DFT results

When an interstitial hydrogen impurity at the [001]-axis Σ5 (310) symmetric tilt boundary in Cu3Au-type Al₃Sc (solute coverage 0.95 atoms/nm²) is calculated with PBEsol (remark: not checked against measurements), the segregation energy at the most favorable site relative to the corresponding bulk Al₃Sc site, negative if segregating is -0.71 eV.